Calculated properties

Within PBEsol, Ag₂HgGeSOTe₂ in No. 1 is found to have a density of 7.117 g/cm^3, a mean nearest-neighbour distance of 2.292 Å, a lattice constant a of 5.197 Å, a cell parameter along the b axis of 5.949 Å, a cell parameter along the c axis of 6.898 Å and a mean S–neighbor distance (4 nearest neighbors) of 2.482 Å.
Within MACE-MPA-0 (machine-learned potential), Zr4Mn in I4/m (remark: without LO-TO splitting) is found to have a highest optical phonon frequency at Γ of 152 1/cm.
A (010)-oriented surface of Ag₃SF₂ in No. 71 (4.9 Å thin film) was studied in HSE06 (remark: doubtful), where its work function equals 5.62 eV.
A (11-20)-oriented surface of CaAuAs in No. 186 (6.6 Å thin film) was studied in LDA (remark: doubtful: it includes the strain energy of another functional's geometry), where its surface energy γ equals 0.94 J m⁻².
Cr_{Al} in Heusler NbRu₂Al (1 out of 8) was studied in HSE06, where its DOS within ~0.4 eV of EF equals 0.137 states/eV per atom, its spin polarization near the Fermi level equals 79.04 %, its total magnetization of the cell equals 3.003 μ_B and its largest single-site spin moment (m_max) equals 3.236 μ_B.
Pt₅Cu₇ in No. 12 was studied in PBEsol, where its enthalpy of formation equals -0.11 eV per atom.
Within r²SCAN+rVV10, the (001) surface of La3Ni2Si3 in Cmcm (7.6 Å film) is found to have a surface energy γ of 1.51 J m⁻².
Sc6MnGa5 in Immm was studied in PBEsol, where its lowest ω_opt(Γ) (< 0 if imaginary) equals 48.28 1/cm.
Fe₅Al₆ in No. 71 was studied in mBEEF, where its magnetic moment equals 0.67 Bohr magnetons per atom.
Within MS2, a (001)-oriented surface of K₂NaNbSe₄ in No. 121 (10.9 Å thin film) (remark: doubtful: it includes the strain energy of another functional's geometry) is found to have a surface energy γ of 0.28 J m⁻².
Within SevenNet-l3i5 (machine-learned potential), Al_{C} (site 1 of 2) in Y₂C₃N₆ in No. 12 (1 out of 9) is found to have a substitutional energy of 1.52 eV.
A sheet of PtTeSe₄ was studied in r²SCAN+SOC, where its ionisation energy equals 5.23 eV.
Within HLE17, Na_{Ba} (8-fold site) in Ba₃Sn₂O₇ in No. 10 (1 out of 6) is found to have a total magnetization of the cell of 1 μ_B and a largest single-site spin moment (m_max) of 0.285 μ_B.
Within HSE06, a (11-20)-oriented surface of Co₃Ag in No. 187 (5.2 Å thin film) is found to have a work function of 4.31 eV.
La_{Ba} in cubic BaMoO₃ (1 out of 8) was studied in PBEsol (remark: doubtful), where its substitutional energy equals -0.06 eV.
A (11-20)-oriented surface of CaZnPH in No. 186 (7.9 Å thin film) was studied in BLYP, where its electron affinity χ equals 2.09 eV.